* Ti₂NiB₂ (Cmmm, orthorhombic): r2SCAN ⟨ε2^inter⟩ (800–2500 nm) 24
* ordered Mg₀.₅Zn₀.₅Pd₇ (P4/mmm, tetragonal): r2SCAN ⟨ε2^inter⟩ (800–2500 nm) 54
* Sr3Au4 (R-3): r2SCAN ⟨ε2^inter⟩ (800–2500 nm) 24
* HfZrBiSb (P6̄m2, hexagonal): r2SCAN+rVV10 ⟨ε2^inter⟩ (800–2500 nm) 33
* Ba₂CuAl₄Si₃ (P4̄m2, tetragonal): r2SCAN ⟨ε2^inter⟩ (800–2500 nm) 32
* Ta₂Pd₈Al (Immm, orthorhombic): r2SCAN ⟨ε2^inter⟩ (800–2500 nm) 27
* ZrTi4In3 (P4/mmm): r2SCAN ⟨ε2^inter⟩ (800–2500 nm) 45
* Pd₅CuAg₄ (P4/mmm, tetragonal): r2SCAN ⟨ε2^inter⟩ (800–2500 nm) 16
* La₂RhPd (C2/m, monoclinic): r2SCAN ⟨ε2^inter⟩ (800–2500 nm) 21
* Ti₈In₄CN₃ (P3̄m1, trigonal): r2SCAN ⟨ε2^inter⟩ (800–2500 nm) 30
* LaMg2Ag2In2 (R-3m): r2SCAN ⟨ε2^inter⟩ (800–2500 nm) 28
* MgPd₉Al₂ (P4/mmm, tetragonal): r2SCAN ⟨ε2^inter⟩ (800–2500 nm) 33
* La₃YSc₃Se₈ (R3̄m, rhombohedral): r2SCAN+rVV10 ⟨ε2^inter⟩ (800–2500 nm) 6.9
* Zr₂NiPt (Amm2, orthorhombic): r2SCAN ⟨ε2^inter⟩ (800–2500 nm) 44
* LaYAg₂Sb₄ (P4mm, tetragonal): r2SCAN+rVV10 ⟨ε2^inter⟩ (800–2500 nm) 16
* Rh₆ZnGa₅ (Cmmm, orthorhombic): r2SCAN ⟨ε2^inter⟩ (800–2500 nm) 17